Calculated properties

Compound & Symmetry & Functional & Result \\
\hline
rhombohedral LuBiSe$_{3}$ & R3m & r2SCAN+rVV10 & minimum lutetium–selenium bond distance d$_{min}$ 2.72 Å; minimum bismuth–selenium bond distance d$_{min}$ 2.82 Å \\
monoclinic ScTi$_{3}$Pd$_{6}$ & P2$_{1}$/m & r2SCAN & minimum titanium–palladium bond distance d$_{min}$ 2.68 Å; minimum scandium–palladium bond distance d$_{min}$ 2.72 Å \\